- lead hafnium titanium oxide Pb2HfTiO6 in Amm2: B3LYP calculated lowest direct bandgap 3.907 eV
- InPO4 (indium orthophosphate) in Cmmm: GW (G₀W₀@PBE) calculated lowest direct bandgap 2.841 eV